Simulation summary

At the r2SCAN level, titanium zirconium tin carbide (TiZrSnC) (P-6m2, hexagonal) shows a DOS near EF (about ±0.2 eV) of 0.422 states/eV per atom.

At the r2SCAN level, CSi₉ (I-4, tetragonal) shows a min. optical phonon freq. at Γ (imag. as negative) of 201.0 cm⁻¹, a directionally averaged lattice thermal conductivity κL at 300 K of 87.15 W/mK, a κ_lat ⊥ c at 300 K of 85.32 W/mK, a lattice thermal conductivity in the c direction at 300 K of 90.82 W/mK and an orientation-averaged phonon thermal conductivity at 300 K for isotopically pure material of 91.22 W/mK.

According to AM05, β-trilithium antimonide (shear strain of +2.4% between the [110] and [001] directions) has an E_strain of 1.533 meV atom⁻¹ and a τ of 1.201 GPa.

According to r2SCAN, manganese osmium silicide (MnOsSi₄) (P4/mmm, tetragonal) has a cell parameter a of 2.836 Å, a c of 10.24 Å, a theoretical density of 7.207 g cm⁻³ and a ⟨dNN⟩ of 2.373 Å.

According to MACE-MPA-0 (machine-learned potential), ordered Sn₀.₁₂₅Si₀.₈₇₅ (I-42m, tetragonal) ((001) in-plane biaxial strain of -2%) has an E_strain of 6.577 meV atom⁻¹ and a half-trace of the in-plane stress tensor (compression negative) of -2.346 GPa.

At the r2SCAN level, Y₃In intermetallic (P4/mmm, tetragonal) shows an average volume per atom of 30 Å^3/atom.

At the PET-OMAD-S (machine-learned potential) level, Zr₃Li₃Cu₂ intermetallic (P-62m, hexagonal) shows a formation energy per atom of 0.1 eV atom⁻¹.

According to HSE12s, CuAl₇ intermetallic (Pmmm, orthorhombic) has a computed electronic band gap of 0.0 eV.

At the r2SCAN level, AuCuInGaTeSe₃ (P1, triclinic) shows an average volume per atom of 26 Å^3/atom.

According to LDA, tungsten digermanide (WGe₂) (I4/mmm, tetragonal) has a min. optical phonon freq. at Γ (imag. as negative) of 173.5 cm⁻¹.

According to r2SCAN, Hf2ZrVN2 (Pm) has an electron-phonon coupling constant λ of 0.388 and an electron mean free path at 300 K of 4.492 nm.

At the WC level, Mg3Zn2O5 (R-3m) (at 4 GPa) shows an average volume per atom of 9 Å^3/atom.

According to SevenNet-l3i5 (machine-learned potential), YMoSn intermetallic (P4/nmm, tetragonal) (remark: doubtful: it relaxed to a cell whose proportions differ from the given one's by over 8%; without LO-TO splitting) has a top zone-centre optical mode of 169 cm⁻¹.

According to r2SCAN, ordered Mg₀.₂₅Zn₀.₇₅S₀.₂₅Te₀.₇₅ (Pm, monoclinic) has a formation energy per atom of -0.7 eV atom⁻¹.

According to AM05, Pt₄Ni₆LiAu intermetallic (I4/mmm, tetragonal) (constrained to the Pt₄Pd₆LiAu lattice) has a DOS near EF (about ±0.4 eV) of 1.478 states/eV per atom, a degree of spin polarisation around EF of -49.12 % and a maximum local spin moment of 0.774 Bohr magnetons.

At the PET-OMat-S (machine-learned potential) level, Zr₂PdAl₃ intermetallic (R-3m, rhombohedral) (under uniaxial strain of +3% in the [1-100] direction) shows an E_strain of 8.219 meV atom⁻¹ and an axial stress under uniaxial loading (tensile positive) of 4.948 GPa.